r²SCAN+rVV10 predicts that PbSbAsO₆ (space group No. 163) ((0001) biaxial strain, ε = -2.4%) (remark: doubtful: it includes the strain energy of another functional's geometry) has a strain-induced change in total energy of 8.216 meV/atom.
Stillinger-Weber (force field) predicts that Cd3HgZn2S6 (space group Cm) (+1.2% uniaxial strain along [100]) has a strain-induced change in total energy of 0.812 meV/atom and a uniaxial normal stress (compression negative) of 0.973 GPa.
rev-vdW-DF2 predicts that Co4GeSi3 (space group R3) (+3.6% shear strain between [0001] and [11-20]) has a strain-induced change in total energy of 4.492 meV/atom and a τ of 3.531 GPa.
GGA-PBEsol predicts that GePb₃C₃Sn (space group No. 6) (+2% biaxial strain in (100), no Poisson relaxation) (remark: doubtful) has a strain-induced change in total energy of 8.786 meV/atom.
GGA-PBE predicts that tungsten molybdenum oxide (WMoO₆) (space group No. 35) (uniaxially strained by +3% along [001]) has a strain-induced change in total energy of 2.175 meV/atom and a uniaxial normal stress (compression negative) of 1.671 GPa.
GFN1-xTB (tight binding) gives iridium cobalt silicide (IrCo₃Si₄) (space group No. 146) (+2% uniaxial deformation along [0001], cell otherwise fixed) a strain-induced change in total energy of 3.490 meV/atom and a uniaxial normal stress (compression negative) of 4.330 GPa.
PET-OMat-S (machine-learned potential) gives titanium vanadium oxide (TiVO₄) (space group No. 14) (uniaxially strained by -2.4% along [100]) a strain-induced change in total energy of 3.999 meV/atom and a uniaxial normal stress (compression negative) of -5.006 GPa.
GFN1-xTB (tight binding) gives bismuth selenide (Bi₂Se₃) (space group No. 62) ((100) biaxial strain, ε = -1%) a strain-induced change in total energy of 1.806 meV/atom and an average in-plane stress (tensile positive) of -1.153 GPa.
PET-OMat-S (machine-learned potential) predicts that spinel CuCo₂O₄ ((001) biaxial strain, ε = -0.8%) has a strain-induced change in total energy of 0.787 meV/atom and an average in-plane stress (tensile positive) of -1.585 GPa.
rigid-ion Morse (force field) predicts that magnesium oxide (MgO) (space group No. 225) (uniaxially strained by -1.5% along [110]) has a strain-induced change in total energy of 1.769 meV/atom and a uniaxial normal stress (compression negative) of -4.006 GPa.
GGA-PBE predicts that 2H-SiC (space group No. 186) (+2% biaxial strain in (0001), no Poisson relaxation) has a strain-induced change in total energy of 14.50 meV/atom and an average in-plane stress (tensile positive) of 10.86 GPa.
PET-MAD-S 1.6+D3(BJ) (machine-learned potential) predicts that a 2D slab of Sb₂Te₃ (isotropic in-plane strain of +1.5%) has a strain-induced change in total energy of 2.954 meV/atom and a mean normal membrane stress (tension positive) of 1.014 N/m.